formula	symmetry	case	method	remark	result
Co3Ge4RuSr2	C222	gold atom occupying a cobalt lattice site (Au(Co)) (site 2 of 3), sublattice concentration 1/9	DFT (PBEsol)	doubtful: it relaxed to a cell whose proportions differ from the given one's by over 8%	ΔE_sub 0.26 eV
PdSi3Sr(100) surface	I4mm	10.7 Å thin film	DFT-LDA	-	work function φ 3.92 eV
Rh2AgSn4	R-3m	-	r2SCAN meta-GGA	-	average DOS within approximately ±0.4 eV of the Fermi level 0.393 states/eV per atom
Pb3Zr5	P6_3/mcm	hafnium atom occupying a zirconium lattice site (Hf(Zr)) (8-fold site), sublattice concentration 1/20	HISS	-	average DOS within approximately ±0.4 eV of the Fermi level 0.438 states/eV per atom